First-principles data

A zinc atom occupying a mercury lattice site (ZnHg) in a sheet of CdHgTe2 (1 out of 8) was studied in HSEsol, where its calculated widest band gap in the vicinity of the Fermi level equals 2.356 eV and its calculated energy of the lowest unoccupied state relative to the highest occupied state equals 2.356 eV. Within r²SCAN, a neutral missing tungsten atom (VW) (site 2 of 3) in monoclinic TaW3Mo3N7 in #8 (42-atom supercell, referenced to the pure elements) is found to have a defect formation enthalpy ΔHf of -1.84 eV. Within r²SCAN, orthorhombic Sr8S2Te5Se in #71 is found to have a formation energy from the elements of -2.13 eV atom⁻¹. The (100) surface plane of monoclinic Mn2Fe3Ni2 in #12 (4.9 Å thick layer) was studied in LDA (remark: not the ground state), where its electronic density of states near the Fermi level (within about 0.2 eV) equals 1.515 states/eV per atom, its spin polarization near EF equals -2.38 % and its maximum site-projected spin moment equals 2.683 μ_B. Within SCAN, a neutral missing bismuth atom (VBi) in tetragonal Sr5Si2Bi in #140 (supercell size: 32 atoms) is found to have an electronic density of states near the Fermi level (within about 0.4 eV) of 0.345 states/eV per atom. Within PBEsol, tetragonal CdInGaSiAs4 in #82 (remark: doubtful: the gap is so narrow that the bands may be inverted) is found to have an average electron effective mass of 0.02 m0. Within r²SCAN, a neutral missing yttrium atom (VY) (18-fold site) in monoclinic Y3Cu9Al2 in #12 (supercell size: 28 atoms) is found to have an electronic density of states near the Fermi level (within about 0.4 eV) of 0.488 states/eV per atom. Within r²SCAN+rVV10, a palladium atom occupying an indium lattice site (PdIn) in wolframite InNbO4 (1 out of 4) is found to have a calculated energy of the lowest unoccupied state relative to the highest occupied state of 0.270 eV.